DFT results

rhombohedral perovskite lanthanum aluminate, substitutional Ru on the La site
functional: hybrid DFT (HSE06)
remark: less sure for a partly filled d or f shell; r2SCAN misplaces the host's 4f levels; the host's gap may be too narrow
trap level E$_{t}$ − E$_{v}$ (+3/+1): 0.95 eV
trap depth E$_{c}$ − E$_{t}$ (+3/+1): 4.53 eV
trap level E$_{t}$ − E$_{v}$ (+1/0): 1.79 eV
trap depth E$_{c}$ − E$_{t}$ (+1/0): 3.69 eV
trap level E$_{t}$ − E$_{v}$ (0/-1): 2.68 eV
trap depth E$_{c}$ − E$_{t}$ (0/-1): 2.80 eV

GaN with dual cation substitution by Mg (8.33%) and Sn (8.33%) in the layered-hexagonal (h-BN-type) phase, layers held planar, stress-free, one quasi-random Ga40Mg4Sn4N48 cell
functional: HSE06 on r2SCAN+rVV10 geometries
remark: not checked against measurements
highest occupied level relative to that of the wurtzite phase, aligned at the anions: 0.46 eV
conduction band minimum relative to that of the wurtzite phase, anion-aligned: 0.13 eV

a free-standing (010) film of 6 cation layers cut from antipolar orthorhombic (Pbca) ZrO2, indexed on a 10.1 × 5.3 × 5.1 Å cell, with 2 × (O replaced by 2 F) on each face per 51 Å² cell
functional: PBEsol on r2SCAN+rVV10 geometries
remark: not checked against measurements; the bare film is only metastable
surface reaction energy for HF on the bare film, per O swapped for 2 F with H$_{2}$O eliminated (negative if downhill): -2.599 eV

O vacancy with added F near the amorphous ZrO$_{2}$/amorphous Al$_{2}$O$_{3}$ interface, 1.8 Å into the amorphous ZrO2 from interface 1
functional: hybrid DFT (HSE06)
remark: one site in one model; a lower structure may be missing; not checked against measurements
passivation reaction energy at the midgap Fermi level of amorphous ZrO$_{2}$, chemical potential set by F$_{2}$ molecules (negative if exothermic): -3.57 eV
reaction energy of passivation by HF with release of 1/2 H$_{2}$, Fermi level at midgap of amorphous ZrO$_{2}$ (negative = exothermic): -0.67 eV